{"formula": "3C-SiC", "sg": "F-43m", "case": "C on Si's site next to a vacancy of Si, 3C polytype, charge -1, spin 3/2, about Cs symmetry, nucleus: C with 4 C at 1.57 to 1.67 Å, part of the defect, 1.57 Å from the atom with the most spin", "xc": "HSE06", "smallest-magnitude principal value of the ¹³C hyperfine tensor [MHz]": -7.88, "A(¹³C) principal value (second largest in magnitude) [MHz]": -8.91, "largest-magnitude principal component of the carbon-13 HFC tensor [MHz]": -9.04, "core-polarization correction to the ¹³C Fermi-contact hyperfine coupling [MHz]": 1.04}
{"formula": "C", "sg": "Fd-3m", "case": "Au on C's site, charge +1, spin 1, about C3v symmetry, nucleus: C with 4 C at 1.51 to 1.56 Å and 1 Au at 2.52 Å, 2.52 Å from the atom with the most spin, mean of 3 alike", "xc": "HSE06", "smallest-magnitude principal value of the ¹³C hyperfine tensor [MHz]": -6.22, "A(¹³C) principal value (second largest in magnitude) [MHz]": -7.46, "largest-magnitude principal component of the carbon-13 HFC tensor [MHz]": -8.18, "core-polarization correction to the ¹³C Fermi-contact hyperfine coupling [MHz]": 0.64}